Calculated properties

Formula  Symmetry  System  Functional  Result  expt.
TiMoN₂  Cc  (100)-plane biaxial strain: +1.5%, cell clamped out of plane  r2SCAN  density of states within about 0.4 eV of the Fermi energy 0.385 states/eV per atom; strain energy per atom 10.39 meV per atom; mean biaxial stress (tension positive) 11.24 GPa  -
CuAu-ordered Ga₂PAs  P4̄m2  (001)-plane biaxial strain: +1.6%, cell clamped out of plane  HSE06@PBE  theoretical energy band gap 1.27 eV  unstrained GaP0.5As0.5 (alloy, F-43m): band gap = 2.05 eV